Calculated properties

compound; space group; system; theory; remark; result; observed
Ba2PtCuZn6; Fm-3m; -; DFT-r2SCAN; -; "mass per unit volume 6.830 g cm⁻³; average nearest-neighbor distance 2.583 Å; lattice parameter along the a axis 9.655 Å; average Cu-site bond length (6 nearest neighbors) 2.362 Å"; -
As4S3; R-3m; -; r2SCAN+D3(BJ); -; "mass per unit volume 4.397 g cm⁻³; average nearest-neighbor distance 2.511 Å; lattice parameter along the a axis 3.609 Å; c-axis length 39.76 Å; average distance from the S site to the atoms in its nearest-neighbour shell 2.576 Å"; As4S3 (dimorphite, Pnma): density 3.58 g/cm³ (measured density)
ThCr2Si2-type NpCo2Si2; -; -; DFT-PBEsol; not the ground state; "mass per unit volume 9.699 g cm⁻³; average nearest-neighbor distance 2.392 Å; lattice parameter along the a axis 3.805 Å; c-axis length 9.723 Å; average Co-site bond length (4 nearest neighbors) 2.250 Å"; a = 3.877, c = 9.732 Å (ThCr2Si2 type)
Pt5CuAl4; P4/mmm; -; DFT-PBEsol; -; "mass per unit volume 13.54 g cm⁻³; average nearest-neighbor distance 2.612 Å; lattice parameter along the a axis 3.171 Å; c-axis length 13.99 Å; average distance from the Pt site to the atoms in its nearest-neighbour shell 2.737 Å"; -
Nb3VPt8; Immm; -; DFT-r2SCAN; -; "mass per unit volume 16.47 g cm⁻³; average nearest-neighbor distance 2.718 Å; lattice parameter along the a axis 4.767 Å; length of lattice vector b 8.394 Å; c-axis length 9.527 Å; average V-site bond length (10 nearest neighbors) 2.742 Å"; -
In5AlP6; C2/m; -; DFT-PBEsol; -; "mass per unit volume 5.556 g cm⁻³; average nearest-neighbor distance 2.646 Å; lattice parameter along the a axis 19.86 Å; length of lattice vector b 3.798 Å; c-axis length 6.609 Å; β (conventional cell) 109.4 °"; -
SnMo3S2Se6; P3m1; -; r2SCAN+D3(BJ); -; "mass per unit volume 6.255 g cm⁻³; average nearest-neighbor distance 2.545 Å; lattice parameter along the a axis 3.340 Å; c-axis length 25.95 Å; average Sn-site bond length (6 nearest neighbors) 2.706 Å"; -
CoAg8; I4/mmm; -; DFT-r2SCAN; -; "mass per unit volume 10.12 g cm⁻³; average nearest-neighbor distance 2.831 Å; lattice parameter along the a axis 8.619 Å; c-axis length 4.072 Å; average Co-site bond length (12 nearest neighbors) 2.846 Å"; -
Sc3Pd2Al4; P-6; -; DFT-r2SCAN; -; "mass per unit volume 4.712 g cm⁻³; average nearest-neighbor distance 2.666 Å; lattice parameter along the a axis 7.257 Å; c-axis length 3.521 Å; average distance from the Al site to the atoms in its nearest-neighbour shell 2.735 Å"; -
Sc3CoSn3Ge2; P-62m; -; DFT-r2SCAN; -; "mass per unit volume 6.525 g cm⁻³; average nearest-neighbor distance 2.747 Å; lattice parameter along the a axis 7.210 Å; c-axis length 3.929 Å; average Sn-site bond length (12 nearest neighbors) 3.013 Å"; -
Ru2NiAl; Fm-3m; (001) in-plane biaxial strain of -1%; DFT-r2SCAN; -; "mass per unit volume 9.453 g cm⁻³; average nearest-neighbor distance 2.542 Å; shortest Ni–neighbor distance in the first coordination shell 2.542 Å; longest Ni–X distance (X = first-shell neighbor) 2.542 Å; lattice strain Δd/d_0 of the (001) planes 1.358 %"; -
Pr2SeH4; R-3m; -; DFT-PBEsol; -; "mass per unit volume 6.507 g cm⁻³; average nearest-neighbor distance 2.362 Å; lattice parameter along the a axis 3.862 Å; c-axis length 21.63 Å; average Pr-site bond length (7 nearest neighbors) 2.332 Å"; -
LaCdPS; R-3m; -; DFT-PBEsol; -; "mass per unit volume 5.447 g cm⁻³; average nearest-neighbor distance 2.714 Å; lattice parameter along the a axis 4.464 Å; average Cd-site bond length (4 nearest neighbors) 2.697 Å"; -
TaNi5Al4; P4/mmm; -; DFT-r2SCAN; -; "mass per unit volume 7.939 g cm⁻³; average nearest-neighbor distance 2.489 Å; lattice parameter along the a axis 2.824 Å; c-axis length 15.27 Å; average distance from the Ni site to the atoms in its nearest-neighbour shell 2.581 Å"; -
Nb2WIrO8; Imm2; -; DFT-r2SCAN; -; "mass per unit volume 8.331 g cm⁻³; average nearest-neighbor distance 1.996 Å; lattice parameter along the a axis 6.868 Å; length of lattice vector b 6.920 Å; c-axis length 5.786 Å; average W-site bond length (6 nearest neighbors) 2.006 Å"; -
Sr2Cu2BiSb; P-4m2; -; DFT-r2SCAN; -; "mass per unit volume 6.597 g cm⁻³; average nearest-neighbor distance 2.944 Å; lattice parameter along the a axis 4.830 Å; c-axis length 13.66 Å; average Sr-site bond length (4 nearest neighbors) 2.958 Å"; -
TiTaRu2Ga4; P4mm; -; DFT-r2SCAN; -; "mass per unit volume 9.329 g cm⁻³; average nearest-neighbor distance 2.666 Å; lattice parameter along the a axis 3.977 Å; c-axis length 7.987 Å; average distance from the Ga site to the atoms in its nearest-neighbour shell 2.899 Å"; -
Hf3Zn5; Pmmm; -; DFT-r2SCAN; -; "mass per unit volume 10.64 g cm⁻³; average nearest-neighbor distance 2.788 Å; lattice parameter along the a axis 3.824 Å; length of lattice vector b 4.191 Å; c-axis length 8.393 Å; average Zn-site bond length (12 nearest neighbors) 2.872 Å"; -
PuSe; Pm-3m; -; DFT-PBEsol; -; "mass per unit volume 12.47 g cm⁻³; average nearest-neighbor distance 3.034 Å; lattice parameter along the a axis 3.504 Å; average Se-site bond length (8 nearest neighbors) 3.034 Å"; -
ZrNi2Cd5; I4/mmm; -; DFT-r2SCAN; -; "mass per unit volume 8.927 g cm⁻³; average nearest-neighbor distance 2.735 Å; lattice parameter along the a axis 4.569 Å; c-axis length 13.73 Å; average distance from the Cd site to the atoms in its nearest-neighbour shell 3.002 Å"; -
P3Se4; R-3m; -; r2SCAN+rVV10; -; "mass per unit volume 4.746 g cm⁻³; average nearest-neighbor distance 2.565 Å; lattice parameter along the a axis 3.726 Å; c-axis length 35.70 Å; average P-site bond length (6 nearest neighbors) 2.620 Å"; -
AgNi2AsO6; R3; spins alternating (10-11) planes; DFT-r2SCAN; -; "mass per unit volume 6.394 g cm⁻³; average nearest-neighbor distance 1.897 Å"; -
V2PdCuS4; P312; -; DFT-r2SCAN; -; "mass per unit volume 5.221 g cm⁻³; average nearest-neighbor distance 2.255 Å; lattice parameter along the a axis 5.464 Å; c-axis length 14.76 Å; average Cu-site bond length (2 nearest neighbors) 2.204 Å"; -
ordered In0.75Ga0.25Lu; P4/mmm; -; DFT-r2SCAN; -; "mass per unit volume 9.751 g cm⁻³; average nearest-neighbor distance 3.147 Å; lattice parameter along the a axis 3.334 Å; c-axis length 17.07 Å; average distance from the In site to the atoms in its nearest-neighbour shell 3.371 Å"; -
ordered In4.5Al1.5O; P-3m1; -; DFT-PBEsol; -; "mass per unit volume 6.236 g cm⁻³; average nearest-neighbor distance 2.480 Å; lattice parameter along the a axis 6.888 Å; c-axis length 7.428 Å; average distance from the In site to the atoms in its nearest-neighbour shell 2.414 Å"; -
CoPtAuAgSn4; Cm; -; DFT-PBEsol; -; "mass per unit volume 10.67 g cm⁻³; average nearest-neighbor distance 2.627 Å; lattice parameter along the a axis 12.93 Å; length of lattice vector b 4.146 Å; c-axis length 7.206 Å; β (conventional cell) 123.6 °"; -
Pd8Al; I4/mmm; -; DFT-PBEsol; -; "mass per unit volume 11.23 g cm⁻³; average nearest-neighbor distance 2.698 Å; lattice parameter along the a axis 8.194 Å; c-axis length 3.869 Å; average Pd-site bond length (12 nearest neighbors) 2.736 Å"; -
HfMn2Cu; P4/mmm; -; DFT-PBEsol; -; "mass per unit volume 10.54 g cm⁻³; average nearest-neighbor distance 2.596 Å; lattice parameter along the a axis 3.108 Å; c-axis length 5.738 Å; average Mn-site bond length (13 nearest neighbors) 2.775 Å"; -
CoAu6Al; P4/mmm; -; DFT-r2SCAN; not the ground state; "mass per unit volume 15.99 g cm⁻³; average nearest-neighbor distance 2.823 Å; lattice parameter along the a axis 4.124 Å; c-axis length 7.741 Å; average Au-site bond length (12 nearest neighbors) 2.857 Å"; -
Y3Sc3C2; C2/m; ordered C2/m structure with 61% unlike-atom pairs; DFT-r2SCAN; -; "mass per unit volume 3.898 g cm⁻³; average nearest-neighbor distance 2.350 Å; lattice parameter along the a axis 5.923 Å; length of lattice vector b 10.84 Å; c-axis length 5.938 Å; β (conventional cell) 108.0 °"; -
bixbyite-type Ni2O3; -; -; DFT-r2SCAN; -; "mass per unit volume 5.950 g cm⁻³; average nearest-neighbor distance 1.864 Å; lattice parameter along the a axis 9.039 Å; average Ni-site bond length (6 nearest neighbors) 1.947 Å"; Ni2O3 (phase not stated): density 4.8 g/cm³
zinc-blende CdO; -; -; DFT-r2SCAN; -; "mass per unit volume 6.452 g cm⁻³; average nearest-neighbor distance 2.206 Å; lattice parameter along the a axis 5.094 Å; minimum Cd–neighbor distance d_min 2.206 Å"; CdO (cubic, Fm-3m): density 8150 kg/m³, or 8.15 g/cm³ (298 K)